DFT results

formula	space group	system	functional	result
Nb3TeI7	P3m1	-0.8% uniaxial strain along [11-20]	r2SCAN+D3(BJ)	lattice constant a 7.663 Å; lattice constant c 6.957 Å; density 6.107 g/cm³; mean distance to the nearest neighbour 2.804 Å; shortest distance from Nb to its first shell of neighbours 2.706 Å; longest distance from Nb to its first shell of neighbours 3.059 Å
Pt4 Sc5 Zn1	P4/mmm	-	r2SCAN	lattice constant a 3.363 Å; lattice constant c 15.81 Å; density 9.939 g/cm³; mean distance to the nearest neighbour 2.848 Å